DFT results

compound  space group  theory  remark  B/G  speed of longitudinal sound waves [km s⁻¹]  transverse sound velocity [km s⁻¹]  mean sound velocity v_m [km s⁻¹]  characteristic Debye temperature Θ [K]  minimum lattice thermal conductivity κ_min [W m⁻¹ K⁻¹]
Ga₆V₁₀C  P3̄1m, #162  r2SCAN meta-GGA  metallic, and in good metals electrons carry most of the heat  1.56  6.58  3.87  4.29  539  1.4
SnK₄O₄  P1̄, #2  r2SCAN meta-GGA  -  2.46  4.36  2.24  2.51  275  0.67
C₇H₆S₅  P1̄, #2  r²SCAN+rVV10  -  1.91  3.32  1.84  2.05  259  0.70
Cu8As  I4/mmm  r2SCAN meta-GGA  metallic, and in good metals electrons carry most of the heat  3.31  4.85  2.25  2.53  330  0.99